compound, symmetry, system, functional, remark, result, experiment
Hf4CN3, "Pm-3m, No. 221", -, DFT-PBE, -, density of states within about 0.4 eV of the Fermi energy 0.260 states/eV per atom, -
(100)-oriented TiWO5 surface, "Pmn2_1, No. 31", 9.5 Å slab, PET-OMat-S (machine-learned potential), -, surface energy γ 0.71 J/m^2, -
YSc5N6, P-3m1, "neutral N vacancy (site 3 of 3), 36-atom cell, from the pure elements", DFT-PBEsol, -, formation enthalpy 3.24 eV, -
Ba2F2BrI, P4mm, -, DFT-PBEsol, -, average high-frequency dielectric constant 3.594; static refractive index n(0) averaged over directions 1.896; ne − no -0.042, -
PdS2, -, "V_S⁰ defect in a sheet, 24-atom host supercell", HSEsol, -, calculated largest energy gap near the Fermi level 1.436 eV; calculated energy separation between the highest filled and lowest empty states 1.436 eV, -
ecandrewsite (ZnTiO3), -, "(0001)-oriented surface, 9.2 Å slab", DFT-PBE, -, VBM depth below vacuum 6.42 eV, -
zinc-blende BeSe, -, "Li_i⁰ defect, 32-atom host supercell", PBEsol+D3, "doubtful: the moment doesn't fit the electron count, so bands are partly filled on this k-mesh", calculated largest energy gap near the Fermi level 2.430 eV; calculated energy separation between the highest filled and lowest empty states 0.000 eV, "undoped BeSe (adamantine, F-43m): band gap 4.3 eV (300 K)"
(11-20)-oriented Sn3SSeTe surface, "P3m1, No. 156", 6.4 Å slab, DFT-HSE06, -, calculated minimum vertical band gap 1.125 eV, -